DFT results

r²SCAN run on MoRh5 [P-62m] finished: D_calc = 12.13 g/cm³, average nearest-neighbour interatomic distance = 2.676 Å, lattice parameter a = 4.717 Å, c-axis lattice parameter = 4.335 Å, ⟨dNN⟩ (Rh site, 12-fold coordination) = 2.700 Å
HSE06 run on AgHgAlTe3 [Cm] finished: D_calc = 6.145 g/cm³, average nearest-neighbour interatomic distance = 2.676 Å, lattice parameter a = 14.92 Å, b-axis length = 4.457 Å, c-axis lattice parameter = 6.478 Å, angle between the a and c axes of the conventional cell = 115.7 degrees
r²SCAN run on L21 HfPd2Sn, +0.8% biaxial strain in the (001) plane finished: D_calc = 12.02 g/cm³, average nearest-neighbour interatomic distance = 2.840 Å, minimum first-shell coordination distance d_min of Hf = 2.840 Å, maximum first-shell Hf–neighbour separation r_max = 2.840 Å, relative change in the (001) interplanar spacing = -1.677 %
r²SCAN run on Y5AlSb6 [R3] finished: D_calc = 4.659 g/cm³, average nearest-neighbour interatomic distance = 2.861 Å, lattice parameter a = 8.902 Å, c-axis lattice parameter = 18.73 Å, ⟨dNN⟩ (Y site, 4-fold coordination) = 3.042 Å
r²SCAN run on TaNbMo2C3 [R3m] finished: D_calc = 10.06 g/cm³, average nearest-neighbour interatomic distance = 2.152 Å, lattice parameter a = 3.091 Å, c-axis lattice parameter = 30.05 Å, average distance from the Mo site to its first coordination shell = 2.156 Å
r²SCAN run on Rb4AgH5 [R-3m] finished: D_calc = 3.449 g/cm³, average nearest-neighbour interatomic distance = 2.758 Å, lattice parameter a = 3.906 Å, c-axis lattice parameter = 49.72 Å, ⟨dNN⟩ (Ag site, 6-fold coordination) = 2.435 Å
r²SCAN run on YNi4Ga [Cmmm] finished: D_calc = 7.903 g/cm³, average nearest-neighbour interatomic distance = 2.493 Å, lattice parameter a = 4.953 Å, b-axis length = 8.399 Å, c-axis lattice parameter = 3.974 Å, ⟨dNN⟩ (Ga site, 8-fold coordination) = 2.441 Å
r²SCAN run on ScNi2Pb [Fm-3m] finished: D_calc = 9.791 g/cm³, average nearest-neighbour interatomic distance = 2.730 Å, lattice parameter a = 6.305 Å, ⟨dNN⟩ (Ni site, 8-fold coordination) = 2.730 Å
r²SCAN run on PtAg2Cu3 [P2/m] finished: D_calc = 11.87 g/cm³, average nearest-neighbour interatomic distance = 2.577 Å, lattice parameter a = 4.475 Å, b-axis length = 2.810 Å, c-axis lattice parameter = 6.760 Å, angle between the a and c axes of the conventional cell = 98.17 degrees
r²SCAN run on BaSrO4 [Pmmm], 1 + 1 superlattice finished: D_calc = 4.739 g/cm³, average nearest-neighbour interatomic distance = 1.883 Å, lattice parameter a = 4.381 Å, b-axis length = 4.533 Å, c-axis lattice parameter = 5.099 Å, average bond length from Sr to its 8 closest atoms = 2.659 Å
r²SCAN run on LaW2Si2C [P4/mmm] finished: D_calc = 9.715 g/cm³, average nearest-neighbour interatomic distance = 2.335 Å, lattice parameter a = 4.229 Å, c-axis lattice parameter = 5.493 Å, ⟨dNN⟩ (W site, 2-fold coordination) = 2.115 Å
r2SCAN+rVV10 run on SnSiC3 [R-3m] finished: D_calc = 5.079 g/cm³, average nearest-neighbour interatomic distance = 1.782 Å, lattice parameter a = 3.218 Å, c-axis lattice parameter = 39.99 Å, ⟨dNN⟩ (Sn site, 4-fold coordination) = 2.108 Å
r²SCAN run on MgHgZn2S4 [I-42m] finished: D_calc = 4.611 g/cm³, average nearest-neighbour interatomic distance = 2.386 Å, lattice parameter a = 5.544 Å, c-axis lattice parameter = 11.34 Å, ⟨dNN⟩ (S site, 4-fold coordination) = 2.422 Å
r²SCAN run on Mg2Nb2Ti [I4/mmm] finished: D_calc = 4.954 g/cm³, average nearest-neighbour interatomic distance = 2.820 Å, lattice parameter a = 2.820 Å, c-axis lattice parameter = 23.80 Å, ⟨dNN⟩ (Nb site, 12-fold coordination) = 2.989 Å
PBEsol run on MoAu3 [Pmmn] finished: D_calc = 17.23 g/cm³, average nearest-neighbour interatomic distance = 2.777 Å, lattice parameter a = 4.652 Å, b-axis length = 5.927 Å, c-axis lattice parameter = 4.803 Å, ⟨dNN⟩ (Mo site, 12-fold coordination) = 2.856 Å
r²SCAN run on Na2ZnSiSe4 [I-42m] finished: D_calc = 4.158 g/cm³, average nearest-neighbour interatomic distance = 2.536 Å, lattice parameter a = 7.569 Å, c-axis lattice parameter = 6.348 Å, ⟨dNN⟩ (Zn site, 4-fold coordination) = 2.494 Å
r2SCAN+rVV10 run on Sn4SeS3 [Cm] finished: D_calc = 5.404 g/cm³, average nearest-neighbour interatomic distance = 2.652 Å, lattice parameter a = 8.674 Å, b-axis length = 8.087 Å, c-axis lattice parameter = 6.193 Å, angle between the a and c axes of the conventional cell = 113.1 degrees
r²SCAN run on Ti3Zr [Cmmm] finished: D_calc = 5.163 g/cm³, average nearest-neighbour interatomic distance = 2.985 Å, lattice parameter a = 5.978 Å, b-axis length = 8.406 Å, c-axis lattice parameter = 3.006 Å, ⟨dNN⟩ (Ti site, 12-fold coordination) = 2.989 Å
r²SCAN run on GaPOSe2S [P1] finished: D_calc = 3.680 g/cm³, average nearest-neighbour interatomic distance = 1.913 Å, lattice parameter a = 5.283 Å, b-axis length = 5.839 Å, c-axis lattice parameter = 5.921 Å, average bond length from S to its 2 closest atoms = 2.176 Å
HSE06 run on Ba4S3Te [Pmmm] finished: D_calc = 4.501 g/cm³, average nearest-neighbour interatomic distance = 3.227 Å, lattice parameter a = 4.626 Å, b-axis length = 6.618 Å, c-axis lattice parameter = 9.316 Å, average bond length from S to its 6 closest atoms = 3.264 Å
PBEsol run on Ni2In-type Fe2Ge finished: D_calc = 8.761 g/cm³, average nearest-neighbour interatomic distance = 2.379 Å, lattice parameter a = 4.054 Å, c-axis lattice parameter = 4.908 Å, average distance from the Fe site to its first coordination shell = 2.576 Å; vs experiment: a = 4.04 Å (NiAs type)
r2SCAN+D3(BJ) run on Zr2TiS2Se4 [P-3m1] finished: D_calc = 4.837 g/cm³, average nearest-neighbour interatomic distance = 2.604 Å, lattice parameter a = 3.669 Å, c-axis lattice parameter = 17.97 Å, ⟨dNN⟩ (Zr site, 6-fold coordination) = 2.666 Å
r²SCAN run on MgZnS2 [R3m] finished: D_calc = 3.026 g/cm³, average nearest-neighbour interatomic distance = 2.363 Å, lattice parameter a = 3.904 Å, c-axis lattice parameter = 19.18 Å, ⟨dNN⟩ (Zn site, 4-fold coordination) = 2.365 Å
r²SCAN run on TaNi6Ga [P4/mmm] finished: D_calc = 10.87 g/cm³, average nearest-neighbour interatomic distance = 2.520 Å, lattice parameter a = 3.598 Å, c-axis lattice parameter = 7.112 Å, ⟨dNN⟩ (Ga site, 12-fold coordination) = 2.523 Å